Calculated properties

With hybrid DFT (HSE06), we obtain for a (111)-oriented kieserite-type ZnSeO4·H2O surface (terminated by O over O, from the bulk band edges) a VBM depth below vacuum of 9.32 eV.